Computed values

According to HSE06, K<sub>2</sub>Na<sub>2</sub>F<sub>5</sub> [C2/m] has a calculated energy gap of 2.63 eV. At the HSE06 level, La<sub>5</sub>O<sub>2</sub>NS<sub>4</sub> [C2/m] shows a calculated energy gap of 2.27 eV.